Computed values

PBE gives InGaPAs (space group Pmm2) (+1.2% uniaxial strain along [010]) (remark: without LO-TO splitting) a maximum zone-center phonon frequency (no LO-TO splitting) of 303 1/cm.

LDA predicts that trigonal Ag-In compound Ag$_3$In (space group P$\bar{3}$m1, No. 164) ((0001) biaxial strain, ε = +1.2%) (remark: without LO-TO splitting) has a maximum zone-center phonon frequency (no LO-TO splitting) of 192 1/cm.

r²SCAN gives trigonal cadmium mercury telluride (CdHg$_2$Te$_3$) (space group P3m1, No. 156) (remark: without LO-TO splitting) a maximum zone-center phonon frequency (no LO-TO splitting) of 145 1/cm.

PET-OMat-S (machine-learned potential) predicts that TaGa (space group P4/mmm) (remark: without LO-TO splitting) has a maximum zone-center phonon frequency (no LO-TO splitting) of 218 1/cm.

PET-MAD-S 1.6 (machine-learned potential) gives trigonal CdPbSeTe (space group P3m1, No. 156) (remark: without LO-TO splitting) a maximum zone-center phonon frequency (no LO-TO splitting) of 160 1/cm.

RPBE predicts that BeNi (space group Pm-3m) (remark: without LO-TO splitting) has a maximum zone-center phonon frequency (no LO-TO splitting) of 472 1/cm.

LDA predicts that Ta2Si (space group I4/mcm) (+1% biaxial strain in the (100) plane) (remark: without LO-TO splitting) has a maximum zone-center phonon frequency (no LO-TO splitting) of 426 1/cm.

PBEsol gives tetragonal thorium silicide (Th$_3$Si$_2$) (space group P4/mbm, No. 127) ((100) biaxial strain, ε = -2%) (remark: without LO-TO splitting) a maximum zone-center phonon frequency (no LO-TO splitting) of 357 1/cm.